RPBE run on F diffusion along the Σ7 (321)[-111] symmetric tilt grain boundary in fcc Rh (remark: the same calculation in r2SCAN missed its lab check) finished: E_seg relative to the most stable bulk Rh site (negative = bound) = -1.29 eV